Calculated properties

* Al3 Fe1 Sc4 (110) surface (space group P4/mmm, no. 123), 9.1 Å thick layer: DFT-HSE06 density of states within about 0.2 eV of the Fermi level 0.357 states/eV per atom, spin polarisation near the Fermi level 16.83 %, largest spin moment on one atom 2.790 μB
* Cl6 Os1 Tl1 (space group R-3m, no. 166), neutral Tl monovacancy, supercell size: 32 atoms: DFT-HSE06 calculated widest gap near the Fermi level 1.259 eV, calculated gap between filled and empty levels 0.043 eV, net spin moment of the cell 0.996 μB, largest spin moment on one atom 1.872 μB
* C1 Rh1 Ti2 (space group R-3m, no. 166), substitutional N impurity at the C site, 1 out of 7: DFT-r2SCAN density of states within about 0.4 eV of the Fermi level 0.613 states/eV per atom
* Co3 Ni2 Rh1 (space group Pm, no. 6): DFT-r2SCAN volume 11.3 Å³/atom
* Al1 Ga1 In2 Se4 (space group P1, no. 1): WC (remark: doubtful: it includes the strain energy of another functional's geometry) energy of mixing from InAlSe2 and InGaSe2 in the P-1 structure 0.851 meV/atom
* Ga1 Hg1 Sb1 Te1 (space group R3m, no. 160): r2SCAN+D3(BJ) formation energy -0.18 eV/atom
* Sr3Rh8B6 (space group Fmmm), neutral Rh vacancy (site 3 of 3), 34-atom cell, from the pure elements: DFT-PBEsol formation energy 2.90 eV
* Cu2 Ni1 Pd1 (10-10) surface (space group R-3m, no. 166), 6.7 Å thick layer: DFT-PBEsol surface energy 1.98 J/m2